Simulation summary

Task: estimate the GGA-PBEsol result for Fe5Co3 in Im-3m (+1.6% biaxial strain in the (001) plane).
Answer: volumetric mass density 8.476 g cm⁻³, mean distance to the closest neighbouring atom 2.439 Å, minimum first-shell coordination distance d_min of Fe 2.439 Å, maximum distance from Fe to its first-shell neighbors 2.439 Å and ε⊥ (normal to the (001) plane) -1.651 %